DD-r²SCANH run on HgZnS2 (space group Pna21), +1% biaxial strain in the (001) plane finished: computed direct band gap = 1.961 eV
r2SCAN meta-GGA run on Ta6O (space group C2/m, #12), (001) biaxial strain, ε = +1.2% finished: volume = 16.5 Å³ per atom